| formula | space group | functional | remark | E_mix (ref. PtBi2 and PtSb2, both Pa-3) [meV atom⁻¹] |
|---|---|---|---|---|
| Pt4Bi3Sb5 | R3 | vdW-DF-cx | doubtful: it includes the strain energy of another functional's geometry | 9.261 |
| Pt4Bi7Sb | R3 | vdW-DF-cx | doubtful: it includes the strain energy of another functional's geometry | 4.852 |